Simulation summary

Experiment gives YC2 (I4/mmm) a formation enthalpy of -105 kJ/mol (298 K, solid-state galvanic cell). We ran DFT-LDA on tetragonal YC2 (I4/mmm) (remark: doubtful: it includes the strain energy of another functional's geometry) and found that its formation energy is -0.21 eV/atom.
We ran r2SCAN meta-GGA on a neutral Be-on-Zn antisite in MgBeZn2O4 (I-42m) (40-atom cell, from the pure elements) and found that its formation energy is -2.14 eV.
We ran GGA-PBEsol on the (11-20) surface of CsICl6 (R-3m) (15.0 Å film) and found that its ionization potential is 7.23 eV.
We ran GGA-PBEsol on Sb substituting for Au in Nb3Au2 (I4/mmm) (1 in 10) and found that its substitution energy is 0.50 eV.